Simulation summary

crystal, space group, theory, result
Ag8GaAl7O16, P1, r2SCANh, bandgap calculated with spin–orbit coupling (SOC) 2.02 eV; mass density 5.59 g/cm³; energy above the lowest-energy combination of other phases 69 meV/atom
Ag2SnTe2S, Cmc21, r2SCAN, K0 43 GPa
BaGa2I6, P42/m, HSE06 with spin-orbit coupling, calculated energy gap 3.24 eV
FeTaSe3, P21/m, r2SCAN+rVV10, enthalpy of formation -0.70 eV/atom